{"compound": "SrAg2GeS2Se2", "space_group": "P1", "system": "-1% biaxial strain in the (010) plane", "method": "r2SCAN", "strain normal to the (010) plane [%]": 1.578}
{"compound": "C8H14O4", "space_group": "P1", "system": "(010) biaxial strain, ε = -1%", "method": "rVV10", "remark": "doubtful: the cell may not be fully relaxed", "strain normal to the (010) plane [%]": 1.092}